At the DFT-r2SCAN level, orthorhombic ordered Ta0.75Nb0.25C in Fmm2 (on the lattice of NbW3C4) shows a DOS within ~0.2 eV of EF of 0.705 states/eV per atom.
At the DFT-r2SCAN level, trigonal ordered Si0.5Ge0.5 in P-3m1 shows a lowest zone-center optical phonon frequency (negative if imaginary) of 65.97 cm-1.